Relaxed structures from a DFT study of Ru on Zr's site in ZrO2 (P21/c)

They can include metastable forms, forms that only their symmetry keeps from distorting, and reference structures, such as a clean host or a free molecule. Many lattices were held, and may come from another functional. Learned potentials proposed many of the starting structures, and made any amorphous part.

A supercell with the defect (96 O, 1 Ru and 47 Zr atoms, charge +2, net moment 4 μB), relaxed in HSE06:
144
Lattice="-4.2917 -10.4497 -5.2508 4.2917 -10.4497 5.2508 -11.1685 5.2249 5.2802" pbc="T T T"
Zr -3.347 -10.204 -3.66
O -4.937 -9.076 -2.768
O -4.498 -11.784 -2.466
O -4.501 -6.531 -2.476
O -2.58 -4.256 -1.862
O -2.618 -14.793 -1.828
O -7.758 -9.536 -1.837
O -2.606 -9.535 -1.811
Zr -6.068 -10.668 -1.497
Zr -6.069 -5.438 -1.495
Zr -3.805 -13.29 -1.081
Zr -8.964 -8.058 -1.083
Zr -3.821 -8.038 -1.083
O -2.105 -17.419 -0.793
O -2.094 -12.176 -0.785
O -7.263 -12.15 -0.762
O -12.393 -6.956 -0.774
O -7.259 -6.931 -0.769
O -2.12 -6.904 -0.777
O -0.201 -19.985 -0.241
O -5.375 -14.414 -0.105
O -0.21 -14.443 -0.12
O -10.531 -9.18 -0.102
O -5.37 -9.176 -0.118
O -0.244 -9.179 -0.123
O -10.544 -3.955 -0.102
O -0.221 -3.965 -0.134
O -5.339 -3.935 -0.135
O -4.923 -11.722 0.149
O -10.075 -6.494 0.145
O -4.935 -6.482 0.151
O -3.015 -3.465 0.732
O -3.041 -13.966 0.804
O -8.196 -8.748 0.803
O -3.046 -8.72 0.804
O -13.411 -3.484 0.822
O -8.189 -3.522 0.796
Zr -1.394 -18.04 1.137
Zr -6.49 -12.837 1.12
Zr -1.344 -12.845 1.104
Zr -11.626 -7.622 1.123
Zr -6.496 -7.614 1.127
Zr -1.35 -7.594 1.105
Zr -11.652 -2.389 1.121
Zr -6.486 -2.39 1.109
Zr -1.345 -2.4 1.163
Zr 0.903 -15.469 1.527
Zr -4.263 -15.444 1.543
Zr -9.394 -10.236 1.54
Zr -4.239 -10.225 1.537
Zr 0.842 -10.208 1.475
Zr -9.395 -5.002 1.544
Zr -4.241 -4.987 1.531
Zr 0.902 -5.007 1.525
Zr -4.242 0.217 1.537
O -2.505 -11.336 1.842
O -2.537 -6.098 1.84
O -7.679 -0.911 1.848
O -2.545 -16.58 1.855
O -7.694 -11.36 1.861
O -12.829 -6.12 1.879
O -7.693 -6.133 1.868
O -2.536 -0.915 1.854
O -5.816 -14.335 2.52
O -0.645 -14.31 2.519
O -10.966 -9.128 2.524
O -5.803 -9.107 2.519
O -0.611 -9.091 2.52
O -10.971 -3.883 2.524
O -5.806 -3.882 2.504
O -0.654 -3.869 2.512
O -5.806 1.338 2.518
O -5.367 -17.014 2.759
O -10.522 -11.843 2.765
O -5.353 -11.792 2.768
O -0.157 -11.77 2.756
O -10.506 -6.581 2.774
O -5.353 -6.553 2.783
O -0.217 -6.551 2.759
O -10.52 -1.339 2.768
O -5.346 -1.343 2.755
O -8.643 -14.768 3.412
O -3.477 -14.769 3.419
O -8.632 -9.558 3.435
O 1.734 -9.557 3.407
O -3.465 -9.543 3.426
O -8.636 -4.324 3.435
O -3.458 -4.287 3.393
O -8.615 0.873 3.43
Zr -6.924 -15.904 3.748
Zr -12.076 -10.689 3.744
Zr -6.929 -10.685 3.741
Zr -1.77 -10.671 3.744
Zr -1.782 -5.439 3.74
Zr -6.902 -0.227 3.74
Zr -12.066 -5.457 3.756
Zr -6.932 -5.447 3.752
Zr -12.073 -0.218 3.756
Zr 0.476 -13.274 4.123
Zr -9.836 -13.321 4.175
Zr -4.678 -13.287 4.167
Zr -9.825 -8.075 4.169
Zr -4.672 -8.061 4.164
Zr 0.448 -8.019 4.182
Zr -9.836 -2.83 4.163
Zr -4.677 -2.831 4.164
Zr -9.795 2.348 4.152
O 2.448 -11.978 4.44
O -8.14 -12.185 4.477
O -2.957 -12.161 4.472
O -8.126 -6.936 4.508
O -2.972 -6.923 4.483
O -8.126 -1.718 4.476
O -6.249 -9.181 5.146
O -1.094 -9.179 5.139
O -6.237 -3.959 5.146
O -10.969 -11.8 5.414
O -5.802 -11.726 5.392
O -0.603 -11.72 5.369
O -10.938 -6.495 5.403
O -5.796 -6.514 5.446
O -0.622 -6.512 5.382
O -10.944 -1.277 5.404
O -5.793 -1.272 5.385
O -10.703 3.77 5.618
O 1.242 -8.746 6.029
O -3.905 -3.531 6.046
O -9.062 -8.731 6.068
O -3.907 -8.747 6.052
O -9.08 -3.521 6.061
O -9.073 1.726 6.067
Zr -7.377 -2.383 6.347
Zr -7.345 -7.666 6.364
Zr -2.208 -7.627 6.372
Zr -5.091 -10.249 6.783
Zr -5.094 -5.005 6.79
O -8.559 -11.343 7.113
O -8.545 -6.088 7.121
O -3.426 -6.148 7.116
O -8.558 -0.896 7.102
O -6.635 -9.095 7.763
O -6.773 -3.933 7.766
O -6.306 -6.502 8.162
Ru -7.863 -5.347 8.762
